Computed values

In6P3As2Sb (space group P-4m2) was studied in DFT-HSE06, where its calculated smallest direct gap equals 0.598 eV. Li2BaCaBi2 (space group P-3m1, No. 164) was studied in DFT-r2SCAN, where its calculated smallest direct gap equals 0.904 eV. Tl2HSeBr (space group P21/m, No. 11) (+2.4% biaxial strain in the (001) plane) was studied in M05-2X, where its calculated smallest direct gap equals 4.508 eV. Within revPBE0, tetragonal BaO2 (space group I4/mmm) (-0.75% uniaxial strain along [001]) is found to have a calculated smallest direct gap of 4.647 eV. Within GLLB-SC, Ba4SSe3 (space group P4/mmm, No. 123) is found to have a calculated smallest direct gap of 4.054 eV. Ti2PtNiGe2 (space group P-4m2, No. 115) was studied in DFT-HSE06, where its calculated smallest direct gap equals 1.006 eV. Within DFT-HSE06, ScInN2 (space group Pmmn, No. 59) (-1% uniaxial strain along [001]) is found to have a calculated smallest direct gap of 3.240 eV. Within DFT-r2SCAN, AuCuGa2O4 (space group P-6m2, No. 187) is found to have a calculated smallest direct gap of 1.815 eV.